{"compound": "In3Ga2P2As3", "space_group": "R3m", "system": "(11-20) surface, 8.3 Å film", "method": "DFT (r2SCAN)", "ionization energy [eV]": 5.31}
{"compound": "TiMoPt2Ni2(010) slab", "space_group": "No. 8", "system": "4.1 Å thick film", "method": "DFT (PBEsol)", "mean distance to the nearest neighbour [Å]": 2.457, "distance between the film's outermost nuclei [Å]": 2.761, "shortest distance between two atoms [Å]": 2.219}
{"compound": "Ga4Te2SeS", "space_group": "No. 156", "system": "neutral Se antisite on the Te site (site 3 of 4), 48-atom supercell, elemental reference states", "method": "PET-OMat-S+D3(BJ) (machine-learned potential)", "formation energy [eV]": -0.65}
{"compound": "Ta2NbAl9", "space_group": "C2/m", "method": "DFT (LDA)", "density of states within about 0.4 eV of the Fermi level [states/eV per atom]": 0.162}
{"compound": "In5AlTe6", "system": "isolated sheet", "method": "rSCAN", "remark": "doubtful", "ionization energy [eV]": 5.59}
{"compound": "Pb4SiGe(101) slab", "space_group": "No. 123", "system": "16.6 Å thick film", "method": "DFT (PBE)", "work function [eV]": 3.67}
{"compound": "CrMoCN", "space_group": "No. 187", "method": "DFT (PBEsol)", "lowest optical phonon at the zone centre (negative if imaginary) [cm⁻¹]": 141.3}
{"compound": "AlGaAs2(010) slab", "space_group": "No. 8", "system": "6.0 Å thick film", "method": "HSE06@PBE", "electron affinity [eV]": 4.24}
{"compound": "As2Se3", "space_group": "C2/m", "method": "PET-MAD-S 1.6+D3(BJ) (machine-learned potential)", "formation energy [eV/atom]": -0.13, "expt.": "As2Se3 (phase not stated): formation enthalpy = -103 kJ/mol, or -0.2135 eV/atom (single crystal, 298.15 K, uncertainty 21 kJ/mol, direct synthesis calorimetry)"}
{"compound": "WZ indium monoarsenide(11-20) slab", "system": "4.4 Å thick film", "method": "DFT (LDA)", "ionization energy [eV]": 5.49, "expt.": "InAs (F-43m): ionisation energy = 5.3 eV (photoemission threshold)"}
{"compound": "CdZn2O3", "space_group": "Imm2", "system": "Cu substituting for Zn, 1 in 10", "method": "DFT (LDA)", "remark": "doubtful: it includes the strain energy of another functional's geometry", "substitution energy [eV]": 2.82}
{"compound": "GeSi3O8", "space_group": "No. 5", "method": "DFT (PBEsol)", "lattice constant a [Å]": 7.096, "lattice constant b [Å]": 7.090, "lattice constant c [Å]": 6.989}